MgAs4 (P41212, No. 92) by r2SCAN (remark: signs depend on the cell's orientation) => piezoelectric charge coefficient d14 -3.1 pC/N
Cu2MnSiSe4 (Pmn21, No. 31) by r2SCAN and HSE06 (remark: signs depend on the cell's orientation) => piezoelectric charge coefficient d15 0.0 pC/N, piezoelectric charge coefficient d24 1.7 pC/N, piezoelectric charge coefficient d31 1.6 pC/N, piezoelectric charge coefficient d32 1.1 pC/N, piezoelectric charge coefficient d33 -2.4 pC/N
Mg2CdSe3 (Cc, No. 9) by r2SCAN+rVV10 and r2SCAN (remark: signs depend on the cell's orientation) => piezoelectric charge coefficient d11 4.1 pC/N, piezoelectric charge coefficient d12 -4.0 pC/N, piezoelectric charge coefficient d13 -0.1 pC/N, piezoelectric charge coefficient d15 5.8 pC/N, piezoelectric charge coefficient d24 6.4 pC/N, piezoelectric charge coefficient d26 -7.8 pC/N
ordered In0.125Ga0.875N (Cm, No. 8) by r2SCAN (remark: signs depend on the cell's orientation) => piezoelectric charge coefficient d11 3.0 pC/N, piezoelectric charge coefficient d12 -1.6 pC/N, piezoelectric charge coefficient d13 -1.5 pC/N, piezoelectric charge coefficient d15 0.1 pC/N, piezoelectric charge coefficient d24 1.6 pC/N, piezoelectric charge coefficient d26 -3.4 pC/N
ordered Mg0.5Cd0.5Se (P3m1, No. 156) by r2SCAN+rVV10 and r2SCAN (remark: signs depend on the cell's orientation) => piezoelectric charge coefficient d15 11.5 pC/N, piezoelectric charge coefficient d22 -0.6 pC/N, piezoelectric charge coefficient d31 4.5 pC/N, piezoelectric charge coefficient d33 -8.9 pC/N
BaSrSeS (R3m) by r2SCAN+rVV10 and r2SCAN (remark: signs depend on the cell's orientation) => piezoelectric charge coefficient d15 0.6 pC/N, piezoelectric charge coefficient d22 -0.4 pC/N, piezoelectric charge coefficient d31 0.5 pC/N, piezoelectric charge coefficient d33 -0.5 pC/N
Nd3CuSnS7 (P63, No. 173) by r2SCAN (remark: signs depend on the cell's orientation) => piezoelectric charge coefficient d14 1.2 pC/N, piezoelectric charge coefficient d15 4.5 pC/N, piezoelectric charge coefficient d31 30.4 pC/N, piezoelectric charge coefficient d33 -84.8 pC/N
Ba5Ru2O10 (C2221, No. 20) by r2SCAN and HSE06 (remark: signs depend on the cell's orientation) => piezoelectric charge coefficient d14 -2.9 pC/N, piezoelectric charge coefficient d25 0.1 pC/N, piezoelectric charge coefficient d36 -2.6 pC/N
monoclinic Nb12WO33 by r2SCAN (remark: signs depend on the cell's orientation) => piezoelectric charge coefficient d34 -0.2 pC/N, piezoelectric charge coefficient d36 -1.0 pC/N
Ca2LaTaO6 (Pc) by r2SCAN (remark: signs depend on the cell's orientation) => piezoelectric charge coefficient d31 -2.9 pC/N, piezoelectric charge coefficient d32 4.6 pC/N, piezoelectric charge coefficient d33 -1.8 pC/N, piezoelectric charge coefficient d35 8.7 pC/N
BaFe2F8 (C2, No. 5) by r2SCAN+U and HSE06 (remark: signs depend on the cell's orientation) => piezoelectric charge coefficient d34 -9.8 pC/N, piezoelectric charge coefficient d36 -6.1 pC/N
La2GeMoO8 (I-4, No. 82) by r2SCAN (remark: signs depend on the cell's orientation) => piezoelectric charge coefficient d14 -25.8 pC/N, piezoelectric charge coefficient d15 -6.2 pC/N, piezoelectric charge coefficient d31 -21.2 pC/N, piezoelectric charge coefficient d36 -49.2 pC/N
ZnBeTe2 (I-42d, No. 122) by r2SCAN+rVV10 and r2SCAN (remark: signs depend on the cell's orientation) => piezoelectric charge coefficient d14 -2.3 pC/N, piezoelectric charge coefficient d36 -3.0 pC/N
Sr2Ag2SeSF2 (P4mm, No. 99) by r2SCAN (remark: signs depend on the cell's orientation) => piezoelectric charge coefficient d15 2.8 pC/N, piezoelectric charge coefficient d31 0.4 pC/N, piezoelectric charge coefficient d33 -0.2 pC/N
BaMo2O3(PO4)(P2O7) (Cc, No. 9) by r2SCAN+U and HSE06 (remark: signs depend on the cell's orientation) => piezoelectric charge coefficient d31 -0.1 pC/N, piezoelectric charge coefficient d32 -0.5 pC/N, piezoelectric charge coefficient d33 -0.2 pC/N, piezoelectric charge coefficient d35 2.4 pC/N
europium calcium oxoborate (Cm, No. 8) by r2SCAN and HSE06 (remark: signs depend on the cell's orientation) => piezoelectric charge coefficient d11 1.8 pC/N, piezoelectric charge coefficient d12 3.3 pC/N, piezoelectric charge coefficient d13 -3.2 pC/N, piezoelectric charge coefficient d15 6.4 pC/N, piezoelectric charge coefficient d24 9.2 pC/N, piezoelectric charge coefficient d26 15.9 pC/N
AgBi4F13 (I-4, No. 82) by r2SCAN (remark: signs depend on the cell's orientation) => piezoelectric charge coefficient d14 21.5 pC/N, piezoelectric charge coefficient d15 21.1 pC/N, piezoelectric charge coefficient d31 3.6 pC/N, piezoelectric charge coefficient d36 14.4 pC/N
Si2BP (I-42d, No. 122) by r2SCAN (remark: signs depend on the cell's orientation) => piezoelectric charge coefficient d14 1.5 pC/N, piezoelectric charge coefficient d36 1.8 pC/N
Ca4BiSbO (I4mm, No. 107) by r2SCAN+rVV10 and r2SCAN (remark: signs depend on the cell's orientation) => piezoelectric charge coefficient d15 -0.3 pC/N, piezoelectric charge coefficient d31 -5.8 pC/N, piezoelectric charge coefficient d33 26.9 pC/N
HgZnTe2 (Pmc21) by r2SCAN+rVV10 and r2SCAN (remark: signs depend on the cell's orientation) => piezoelectric charge coefficient d15 -4.6 pC/N, piezoelectric charge coefficient d24 -3.5 pC/N, piezoelectric charge coefficient d31 -1.9 pC/N, piezoelectric charge coefficient d32 -0.9 pC/N, piezoelectric charge coefficient d33 1.3 pC/N
BaCu2SnSeS3 (P1, No. 1) by r2SCAN+rVV10 and r2SCAN (remark: signs depend on the cell's orientation) => piezoelectric charge coefficient d31 -1.4 pC/N, piezoelectric charge coefficient d32 -2.3 pC/N, piezoelectric charge coefficient d33 4.7 pC/N, piezoelectric charge coefficient d34 -1.9 pC/N, piezoelectric charge coefficient d35 -6.4 pC/N, piezoelectric charge coefficient d36 8.8 pC/N
LBO (LBO) by r2SCAN (remark: signs depend on the cell's orientation) => piezoelectric charge coefficient d15 2.8 pC/N, piezoelectric charge coefficient d24 0.3 pC/N, piezoelectric charge coefficient d31 3.1 pC/N, piezoelectric charge coefficient d32 -4.7 pC/N, piezoelectric charge coefficient d33 3.6 pC/N
CuBe2GaS4 (I-42m, No. 121) by r2SCAN (remark: signs depend on the cell's orientation) => piezoelectric charge coefficient d14 -2.0 pC/N, piezoelectric charge coefficient d36 -0.7 pC/N
Cu4In3AlSe8 (P1) by r2SCAN (remark: signs depend on the cell's orientation) => piezoelectric charge coefficient d11 0.0 pC/N, piezoelectric charge coefficient d12 -1.2 pC/N, piezoelectric charge coefficient d13 1.1 pC/N, piezoelectric charge coefficient d14 -1.6 pC/N, piezoelectric charge coefficient d15 0.1 pC/N, piezoelectric charge coefficient d16 -0.1 pC/N